DFT results

Task: estimate the HSE06//r²SCAN+rVV10 result for the removal of one surface atom as SnF4(g) on initially clean rutile SnO$_2$(110) with 2.3 O atoms per nm² each replaced by 2 F atoms (cell area 1.29 nm²) (remark: not checked against measurements; an upper bound; sensitive to the slab's thickness).
Answer: removal energy of the most easily removed site found, with surface species providing any ligands 5.67 eV

Task: estimate the r²SCAN+rVV10 result for the removal of one surface atom as ZrO2(g) on initially bare ZrN(100), after replacing 9.5 N per nm² by O (0.84 nm² cell) (remark: not checked against measurements; an upper bound).
Answer: removal energy of the most easily removed site found, with surface species providing any ligands 9.39 eV

Task: estimate the HSE06//r²SCAN+rVV10 result for the removal of one surface atom as H2O(g) on a-HfO$_2$ surface prepared with 6.7 OH per nm² and then dosed to an uptake of 1.7 HCl per nm² (cell area 1.20 nm²) (remark: not checked against measurements; a rebuilt layer, which a real surface needn't reach; an upper bound; one patch of a glass that a learned potential made).
Answer: removal energy of the most easily removed site found, with surface species providing any ligands 1.48 eV

Q: What does RPBE//r²SCAN+rVV10 give for the removal of one surface atom as SrF2(g) on tetragonal SrTiO$_3$(001) with SrO termination, initially bare, after uptake of 2.5 HF/nm² (cell area 1.21 nm²) (remark: not checked against measurements; an upper bound)?
A: The removal energy of the most easily removed site found, with surface species providing any ligands is 3.14 eV.

Q: What does RPBE//r²SCAN+rVV10 give for the removal of one surface atom as IrF(g) on initially clean Ir(100) after adsorption of 13.6 F atoms per nm² (cell area 1.18 nm²) (remark: not checked against measurements; an upper bound)?
A: The removal energy of the most easily removed site found, with surface species providing any ligands is 5.07 eV.

Task: estimate the r²SCAN+rVV10 result for the removal of one surface atom as NH3(g) on initially bare β-Si3N4(10-10), after adsorbing 3.0 HBr per nm² (1.32 nm² cell) (remark: not checked against measurements; a rebuilt layer, which a real surface needn't reach; an upper bound).
Answer: removal energy of the most easily removed site found, with surface species providing any ligands 9.81 eV

Q: What does RPBE//r²SCAN+rVV10 give for the removal of one surface atom as NH3(g) on HBr-adsorbed GaN(10-10) (surface density 6.1 HBr nm⁻², no preadsorbed species) (cell area 0.99 nm²) (remark: not checked against measurements; an upper bound)?
A: The removal energy of the most easily removed site found, with surface species providing any ligands is 2.86 eV.

Task: estimate the rev-vdW-DF2//r²SCAN+rVV10 result for the removal of one surface atom as AsH3(g) on H-adsorbed GaAs(110) (θ = 13.3 H/nm², initially adsorbate-free surface) (cell area 1.35 nm²) (remark: not checked against measurements; a rebuilt layer, which a real surface needn't reach; an upper bound).
Answer: removal energy of the most easily removed site found, with surface species providing any ligands 0.25 eV

Task: estimate the RPBE//r²SCAN+rVV10 result for the removal of one surface atom as Si(g) on 4H-SiC(11-20), bare (cell area 1.07 nm²) (remark: not checked against measurements; an upper bound).
Answer: removal energy of the most easily removed site found, with surface species providing any ligands 6.17 eV

Task: estimate the RPBE//r²SCAN+rVV10 result for the removal of one surface atom as H2O(g) on HCl-adsorbed Cu$_2$O(111) (surface density 2.4 HCl nm⁻², no preadsorbed species) (cell area 1.24 nm²) (remark: not checked against measurements; a rebuilt layer, which a real surface needn't reach; an upper bound).
Answer: removal energy of the most easily removed site found, with surface species providing any ligands 0.53 eV

Q: What does RPBE//r²SCAN+rVV10 give for the removal of one surface atom as NO(g) on O-covered cubic TaN(100) at a coverage of 7.8 O atoms/nm², starting from the clean surface (cell area 0.77 nm²) (remark: not checked against measurements; a rebuilt layer, which a real surface needn't reach; an upper bound; r2SCAN+rVV10's magnetism here may be an artefact; the starting surface has a lower form)?
A: The removal energy of the most easily removed site found, with surface species providing any ligands is 8.10 eV.

Task: estimate the rev-vdW-DF2//r²SCAN+rVV10 result for the removal of one surface atom as SiCl(g) on Cl-for-OH exchanged Si(111) (7.8 per nm²) starting from one OH on every top Si (cell area 1.15 nm²) (remark: not checked against measurements; an upper bound).
Answer: removal energy of the most easily removed site found, with surface species providing any ligands 5.66 eV

Q: What does RPBE//r²SCAN+rVV10 give for the removal of one surface atom as H2O(g) on initially bare rutile GeO$_2$(110) surface at HF coverage of 2.8 nm⁻² (cell area 1.07 nm²) (remark: not checked against measurements; an upper bound; sensitive to the slab's thickness)?
A: The removal energy of the most easily removed site found, with surface species providing any ligands is 2.23 eV.

Task: estimate the rev-vdW-DF2//r²SCAN+rVV10 result for the removal of one surface atom as H2O(g) on fluorinated TiO$_2$(anatase)(001), 4.7 nm⁻² terminal F, loaded with 1.6 nm⁻² HF (cell area 1.28 nm²) (remark: not checked against measurements; a rebuilt layer, which a real surface needn't reach; an upper bound).
Answer: removal energy of the most easily removed site found, with surface species providing any ligands 1.15 eV

Q: What does rev-vdW-DF2//r²SCAN+rVV10 give for the removal of one surface atom as GeCl(g) on Ge(100)-(2×1) passivated with one H per dimer atom, in which 6.3 H/nm² have been swapped for Cl (cell area 1.28 nm²) (remark: not checked against measurements; an upper bound)?
A: The removal energy of the most easily removed site found, with surface species providing any ligands is 3.93 eV.

Q: What does RPBE//r²SCAN+rVV10 give for the removal of one surface atom as NH3(g) on amorphous Si$_2$N$_2$O (1.7 NH$_2$, 3.4 OH, 3.4 NH per nm²) with 5.1 HCl per nm² adsorbed (cell area 1.18 nm²) (remark: not checked against measurements; a rebuilt layer, which a real surface needn't reach; an upper bound; one patch of a glass that a learned potential made; the starting surface has a lower form)?
A: The removal energy of the most easily removed site found, with surface species providing any ligands is 1.44 eV.

Q: What does r²SCAN+rVV10 give for the removal of one surface atom as ZrF4(g) on bare m-ZrO$_2$(001) + 8.4 HF(ads)/nm² in a rearranged geometry (cell area 1.07 nm²) (remark: not checked against measurements; a rebuilt layer, which a real surface needn't reach; an upper bound)?
A: The removal energy of the most easily removed site found, with surface species providing any ligands is 4.50 eV.

Q: What does rev-vdW-DF2//r²SCAN+rVV10 give for the removal of one surface atom as SiF4(g) on C54-TiSi$_2$(001), restructured from the clean surface, after adsorbing 15.3 F per nm² (cell area 1.57 nm²) (remark: not checked against measurements; a rebuilt layer, which a real surface needn't reach; an upper bound)?
A: The removal energy of the most easily removed site found, with surface species providing any ligands is 0.34 eV.

Task: estimate the r²SCAN+rVV10 result for the removal of one surface atom as RuBr3(g) on initially clean Ru(10-10) after adsorption of 4.4 Br atoms per nm² (cell area 0.92 nm²) (remark: not checked against measurements; an upper bound; its electronic state is in doubt; r2SCAN+rVV10's magnetism here may be an artefact).
Answer: removal energy of the most easily removed site found, with surface species providing any ligands 9.73 eV